| crystal | system | functional | remark | result |
|---|---|---|---|---|
| gas-phase dissociative electron attachment e⁻ + Rh(acac)2 → Rh(acac) + acac⁻ | acac: acetylacetonato | B2GP-PLYP-D3(BJ)//ωB97X-D3(BJ) | not checked against measurements; a ground state's spin is unsure | thermochemical onset at 0 K 1.38 eV |
| tBuOH adsorbed on amorphous SiO2 with 4.1 OH per nm² | coverage 0.69 per nm², intact | r²SCAN+rVV10 | this method missed its lab check; one small patch, and a learned potential made the glass; the surface is metastable, as it has a lower form | adsorption energy (negative if bound) -1.16 eV |